First-principles data

With GFN1-xTB (tight binding), we obtain for GaAl3BP5 [R3m, No. 160] a GH of 38.83 GPa, a Young's modulus E in the Hill approximation of 100.5 GPa, a stiffness matrix element C11 of 132.7 GPa, a stiffness matrix element C12 of 60.93 GPa, a stiffness matrix element C13 of 44.61 GPa and a stiffness matrix element C33 of 164.9 GPa.
Calculations on Pb3Cl4Br2 [P-3m1, No. 164] with PBEsol yield a GH of 11.11 GPa, a Young's modulus E in the Hill approximation of 30.47 GPa, a stiffness matrix element C11 of 54.76 GPa, a stiffness matrix element C12 of 30.95 GPa and a stiffness matrix element C13 of 35.44 GPa.